First-principles data

Calculations on a silicon-on-hafnium substitution paired with a vacancy on the oxygen sublattice in monoclinic HfO2 (No. 14) (charge -1, spin 1/2, on the O site with 3 Hf at a mean 2.08 Å, about C1 symmetry, nucleus: O with 3 Hf at 2.06 to 2.11 Å, 2.83 Å from the atom with the most spin) with r²SCAN on HSE06 geometries (remark: in a test radical the isotropic part was over 25% off the all-electron value) yield an isotropic ¹⁷O HFCC of -39.7 MHz and a ¹⁷O anisotropic HFCC A_aniso (A∥ = A_iso + 2A_aniso) of -4.16 MHz.